DFT results

An Y-for-Si substitution in MoSi2 (I4/mmm) was studied in RPBE on r²SCAN geometries (remark: not checked against measurements; may not be converged with the cell's size), where its solution energy (against bulk Y and bulk Si) equals 2.99 eV.
titanium interstitial in amorphous Al3O3N (charge +3, Fermi level at mid-gap, mean over cells' lowest sites) was studied in HSE06 on r²SCAN geometries (remark: not checked against measurements; a learned potential made the glass; the glass settled further in some cells), where its solution energy (against a free Ti atom) equals -5.16 eV.
He at a vacancy trap on the V sublattice of VSi2 (P6222) (He next to 10 Si and 4 V, including the vacancy's formation, He taken from He gas, removed V referred to the pure element) was studied in r²SCAN+rVV10 on rescaled r²SCAN geometries (remark: not checked against measurements), where its solution energy (without zero-point energy) equals 4.80 eV and its solution energy (with zero-point energy from r2SCAN) equals 4.91 eV.
An In-for-C substitution in TaC (Fm-3m) (rich limits set by the pure elements or spontaneous vacancies, ignoring other compounds) was studied in RPBE on r²SCAN geometries (remark: not checked against measurements), where its solution energy (Ta-rich, In from bulk In) equals 7.99 eV and its solution energy (C-rich, In from bulk In) equals 8.41 eV.
Within PBE0-D3(BJ) on r²SCAN+rVV10 geometries, one Ar atom in amorphous GeO2 (at one cell's lowest site, centred 2.87 Å from the nearest atom of the undisturbed glass, closest contact Ar to O 2.99 Å) (remark: not checked against measurements; a learned potential made the glass) is found to have a solution energy (from the free gas, negative if bound) of -0.14 eV.
C at a vacancy trap on the W sublattice of WN (Pm-3m) (C next to 5 W, including the vacancy's formation, C taken from diamond, removed W referred to the pure element) was studied in PBEsol on rescaled r²SCAN geometries (remark: not checked against measurements), where its solution energy (without zero-point energy) equals 3.74 eV.
Within RPBE on r²SCAN geometries, Li in an interstitial position in HfB2 (P6/mmm) (remark: not checked against measurements; may not be converged with the cell's size) is found to have a solution energy (against bulk Li) of 6.57 eV.
A K-for-Sc substitution in AlSc (Pm-3m) was studied in RPBE on r²SCAN geometries (remark: not checked against measurements; may not be converged with the cell's size), where its solution energy (against bulk K and bulk Sc) equals 3.06 eV.
Within RPBE on r²SCAN geometries, Na on Ta's site in Ta2C (P-3m1) (remark: not checked against measurements) is found to have a solution energy (against bulk Na and bulk Ta) of 4.62 eV.
Mg on Si's site in TiSi (Pnma) was studied in optB86b-vdW on r²SCAN geometries (remark: not checked against measurements), where its solution energy (against bulk Mg and bulk Si) equals 2.62 eV.
Within r2SCAN, Li on Ni's site in Ni2Si (Pnma) (the lowest of the inequivalent sites) (remark: not checked against measurements) is found to have a solution energy (against bulk Li and bulk Ni) of 0.36 eV.
Ga in an interstitial position in RhSi (Pnma) was studied in RPBE on r²SCAN geometries (remark: not checked against measurements; it pushes an atom of Si off its site), where its solution energy (against bulk Ga) equals 2.31 eV.
Within PBEsol on r²SCAN geometries, a Sn-for-Ni substitution in Al3Ni2 (P-3m1) (rich limits set by the pure elements or spontaneous vacancies, ignoring other compounds) (remark: not checked against measurements) is found to have a solution energy (Ni-rich, Sn from bulk Sn) of 3.02 eV and a solution energy (Al-rich, Sn from bulk Sn) of 1.47 eV.
Within optB86b-vdW on r²SCAN geometries, a Bi-for-N substitution in ZrN (Fm-3m) (remark: not checked against measurements) is found to have a solution energy (against bulk Bi and N2) of 11.29 eV.
An Ir-for-C substitution in HfC (Fm-3m) (rich limits set by the pure elements or spontaneous vacancies, ignoring other compounds) was studied in RPBE on r²SCAN geometries (remark: not checked against measurements), where its solution energy (Hf-rich, Ir from bulk Ir) equals 4.15 eV and its solution energy (C-rich, Ir from bulk Ir) equals 5.27 eV.
Cr on Ti's site in TiSi2 (Cmcm) was studied in r2SCAN (remark: not checked against measurements), where its solution energy (against bulk Cr and bulk Ti) equals 2.12 eV.